{"compound": "N5Nb4", "space_group": "I4/m", "method": "MS1", "calculated band gap E_g [eV]": 0.00}
{"compound": "Ge3Ir2Ti3(10-10) slab", "space_group": "P-62m", "system": "6.1 Å film", "method": "DFT-LDA", "DOS within ~0.2 eV of E_F [states/eV per atom]": 0.850}